* O8Sr2Zr3 (C2/m, No. 12), under 4 GPa: RS-DDH theoretical band gap 6.53 eV
* Ge4S2SeSn4Te5 (P2/m, No. 10), biaxial ε_∥ = +1.5%, (001) plane: PET-OMAD-S (machine-learned potential) volume 26.1 Å³/atom
* Au12InSn2 (I4/m, No. 87): DFT (r2SCAN) volume 18.5 Å³/atom
* Cl6HgMnNa2 (R3, No. 146): hybrid DFT (HSE06) net moment 0.50 μB/atom
* Ba3O8Sn2Sr (Amm2, No. 38): LAK (remark: doubtful: it includes the strain energy of another functional's geometry) energy of formation -2.69 eV/atom
* Cs2PbZn2S4 (C2/m): WC hole mass (harmonic mean over directions) 1.178 m_e
* Sn2Te6Ti (R-3, No. 148): rev-vdW-DF2 energy of formation -0.29 eV/atom
* F4Gd3S2 (I4/mmm, No. 139), uniaxial strain ∥ [001]: -3%: HSEsol volume 15.8 Å³/atom
* Ba4CaTe5 (R-3m, No. 166): TM mean electron mass 0.38 m_e
* Al3AuO6 (P-1, No. 2): HLE17 theoretical smallest direct gap 1.835 eV
* Pt7Rh2 (Fmmm, No. 69), using the Co2Pt7 cell parameters: PET-OMat-S (machine-learned potential) shear modulus (Hill average) 75.12 GPa, Young's modulus (Hill average) 207.2 GPa, Poisson's ratio (Hill average) 0.379, longitudinal speed of sound in a polycrystal 4.431 km/s, transverse speed of sound in a polycrystal 1.953 km/s, elastic Debye temperature 267.8 K
* Ti6CrSb2 (Amm2), at 9 GPa: DFT-PBEsol lattice constant a 3.280 Å, lattice constant b 12.37 Å, lattice constant c 7.141 Å, density 6.678 g/cm³, mean distance to the nearest neighbour 2.592 Å, shortest distance from Cr to its first shell of neighbours 2.388 Å
* As3Be4Cs (P4/mmm, No. 123), uniaxial ε_[001] = +3%, ε_⊥ = 0: PBEsol+D3 mean electron mass 0.36 m_e
* Al2In4N5P (P3m1, No. 156): vdW-DF3-opt2 density of states within about 0.4 eV of the Fermi level 0.094 states/eV per atom
* BaCl4Sr (P4/mmm, No. 123), biaxial ε_∥ = +0.8%, (110) plane: DFT (r2SCAN) (remark: doubtful) mean electron mass 0.55 m_e
* Ge2Hf (I4/mmm, No. 139): M06-SX theoretical band gap 0.00 eV; vs experiment: Ge2Hf (Cmcm): band gap 0 eV (a metal, no gap)
* Co2IrMn3Si6 (C2/m, No. 12): SevenNet-0 (machine-learned potential) volume 11.5 Å³/atom
* Be2F5K (C2, No. 5), uniaxial ε_[001] = +1%, ε_⊥ = 0: hybrid DFT (HSE06) mean distance to the nearest neighbour 1.676 Å, shortest distance from F to its first shell of neighbours 1.492 Å, longest distance from F to its first shell of neighbours 1.573 Å
* MnPd5 (Cmmm, No. 65): DFT (LDA) theoretical band gap 0.00 eV
* Cu3Se2 (R32, No. 155): optB86b-vdW energy of formation -0.09 eV/atom; vs experiment: Cu3Se2 (P-421m): formation enthalpy -96.8 kJ/mol (298 K)
* Cr2SSe2 (R-3m, No. 166): r²SCAN-L mean electron mass 0.41 m_e
* Mg5Se6Sr (C2/m, No. 12): PET-OMat-S (machine-learned potential) energy of formation -1.33 eV/atom
* cubic antiperovskite Ca3GeO (Pm-3m), +1% biaxial strain in the (001) plane: HSE12s (remark: doubtful) median energy of the optical transitions 2.768 eV
* HgMgS4Zn2 (I-42m, No. 121): MACE-MPA-0 (machine-learned potential) (remark: without LO-TO splitting) top optical phonon 333 cm-1